Crystal; Symmetry; Functional; Remark; Result
Pmc21 InGaN2(100) [wurtzite (11-20)] on I-42m Cu2ZnGeSe4(001); -; r²SCAN+rVV10 with HSE06 band edges; -; "valence band offset E_v(InGaN₂) − E_v(Cu₂ZnGeSe₄) -0.177 eV; conduction band offset E_c(InGaN₂) − E_c(Cu₂ZnGeSe₄) 0.622 eV"
Al₅C₃N(0001) on top of hexagonal MoS₂(0001); -; r²SCAN+rVV10 with HSE06 band edges; -; "valence band offset E_v(Al₅C₃N) − E_v(MoS₂) 0.538 eV; conduction band offset E_c(Al₅C₃N) − E_c(MoS₂) 1.39 eV"
Au(110)/Fe₃Al₂Si₃(001) contact; -; r²SCAN+rVV10 with HSE06 band edges; this method failed a lab check: a barrier's change between two metals on one substrate; "n-type SBH 0.818 eV; p-type SBH 0.187 eV"
NbPd gate on amorphous ZrO₂; -; r2SCAN meta-GGA; a learned potential made the glass; "work function Φ of the detached electrode 4.11 eV; unrelaxed work of separation 2.48 J/m^2"
Bi₂Se₃(0001) on top of KN₃(100); -; r²SCAN+rVV10 with HSE06 band edges; -; "valence band offset E_v(Bi₂Se₃) − E_v(KN₃) 0.482 eV; conduction band offset E_c(Bi₂Se₃) − E_c(KN₃) -4.82 eV"
BaNpO3; Pm-3m; r2SCAN meta-GGA; -; atomic volume 17.4 Å3/atom
tetragonal GaBe₂CuS₄; I4̄; r2SCAN meta-GGA; -; magnetic moment 0.00 μ_B/atom
orthorhombic Ba₄P₂O; Cmce; r²SCAN+rVV10; -; atomic volume 31.4 Å3/atom
Sn(101)/TaN(112̄0) [P6̄m2] interface; -; r²SCAN+rVV10; -; "work of separation 2.49 J/m^2; closest atomic contact across the interface 2.18 Å; contact potential -0.539 eV"
NaHF₂(011̄2)/InTaO₄(010) interface, coincidence cell 2; -; r²SCAN+rVV10; -; "work of separation 0.770 J/m^2; closest atomic contact across the interface 2.23 Å; interface dipole -1.55 eV"
MgO(100) on top of CaMg₂As₂(101̄1); -; r²SCAN+rVV10 with HSE06 band edges; -; "valence band offset E_v(MgO) − E_v(CaMg₂As₂) -3.16 eV; conduction band offset E_c(MgO) − E_c(CaMg₂As₂) 1.69 eV"
Y on InP(001); -; r²SCAN with HSE06 band edges; "this method failed a lab check: a barrier's change between two contacts on one III–V crystal; this method failed a lab check: a barrier's change between two nitrides or other such compounds on Si or Ge"; "n-type SBH -0.0648 eV; p-type SBH 1.40 eV"